First-principles data

Task: estimate the HSE06 result for FeSi-type osmium monosilicide.
Answer: theoretical energy band gap 1.14 eV
Measurements on it find a band gap of 0.34 eV (direct).